DFT results

Task: estimate the r²SCAN result for zinc-blende indium antimonide (ε = +2.4% along [111], all other strain components zero).
Answer: ΔE vs. the undeformed cell 4.808 meV/atom and uniaxial stress (tension positive) 1.841 GPa

Q: What does SevenNet-0 (machine-learned potential) give for hexagonal diamond (carbon) (under biaxial strain of +1.6% in the (0001) plane, other dimensions fixed)?
A: The ΔE vs. the undeformed cell is 9.459 meV/atom and the average in-plane stress (tensile positive) is 16.13 GPa.

Task: estimate the PET-OMat-S (machine-learned potential) result for FeCoB (Cm) (+1.6% uniaxial strain along [010], other dimensions held).
Answer: ΔE vs. the undeformed cell 2.442 meV/atom and uniaxial stress (tension positive) 5.400 GPa

Q: What does SevenNet-l3i5+D3(BJ) (machine-learned potential) give for Cs2PtI6 (Fm-3m) (+1.2% biaxial strain in the (001) plane)?
A: The ΔE vs. the undeformed cell is 0.453 meV/atom and the average in-plane stress (tensile positive) is 0.145 GPa.

Task: estimate the PET-OMAD-S (machine-learned potential) result for CdIn2SnSb4 (Cm) (-0.75% biaxial strain in the (001) plane).
Answer: ΔE vs. the undeformed cell 0.779 meV/atom and average in-plane stress (tensile positive) -0.505 GPa

Q: What does PET-OMat-S (machine-learned potential) give for FePtNi6 (#63) (biaxially strained by +1.5% in the (010) plane)?
A: The ΔE vs. the undeformed cell is 5.815 meV/atom and the average in-plane stress (tensile positive) is 5.288 GPa.

Q: What does EAM (force field) give for Ag2Cu2Al (#71) (biaxially strained by +2.4% in the (100) plane)?
A: The ΔE vs. the undeformed cell is 9.534 meV/atom and the average in-plane stress (tensile positive) is 4.070 GPa.

Task: estimate the PET-OMat-S (machine-learned potential) result for C16 Zr2Fe (ε = +1.5% along [100], all other strain components zero).
Answer: ΔE vs. the undeformed cell 1.916 meV/atom and uniaxial stress (tension positive) 2.112 GPa

Q: What does MACE-MPA-0 (machine-learned potential) give for FePI (Pmn21) (+1% uniaxial strain along [010]) (remark: doubtful: it relaxed to a cell whose proportions differ from the given one's by over 8%)?
A: The ΔE vs. the undeformed cell is 0.470 meV/atom and the uniaxial stress (tension positive) is 0.757 GPa.

Task: estimate the PET-OMat-S (machine-learned potential) result for Si5C4Ge (#44) (-1% [010] uniaxial strain).
Answer: ΔE vs. the undeformed cell 1.134 meV/atom and uniaxial stress (tension positive) -2.901 GPa

Task: estimate the GGA-PBEsol result for Si2CGe (#8) (biaxially strained by +1% in the (010) plane).
Answer: ΔE vs. the undeformed cell 1.829 meV/atom and average in-plane stress (tensile positive) 2.032 GPa

Q: What does rigid-ion Morse (force field) give for spinel cobalt orthosilicate (biaxially strained by +2.4% in the (110) plane)?
A: The ΔE vs. the undeformed cell is 11.19 meV/atom and the average in-plane stress (tensile positive) is 7.434 GPa.